{"compound": "Cs5Li3Al6TiF30", "space_group": "Cm, #8", "method": "G0W0 from r2SCAN", "min. E_g^dir (G0W0, r2SCAN start) [eV]": 9.93, "r2SCAN-based G0W0 direct–fundamental gap difference [eV]": 0.00}
{"compound": "BaSb2Te4", "space_group": "Pnma", "system": "start: r²SCAN", "method": "G0W0 from r2SCAN", "min. E_g^dir (G0W0, r2SCAN start) [eV]": 0.82, "r2SCAN-based G0W0 direct–fundamental gap difference [eV]": 0.15}
{"compound": "NaLi2Ti3H3F18", "space_group": "P1, #1", "method": "G0W0 from r2SCAN", "min. E_g^dir (G0W0, r2SCAN start) [eV]": 9.18, "r2SCAN-based G0W0 direct–fundamental gap difference [eV]": 0.00}
{"compound": "RbSrSi2NH6F22", "space_group": "P1", "system": "start: r²SCAN", "method": "G0W0 from r2SCAN", "min. E_g^dir (G0W0, r2SCAN start) [eV]": 10.96, "r2SCAN-based G0W0 direct–fundamental gap difference [eV]": 0.00}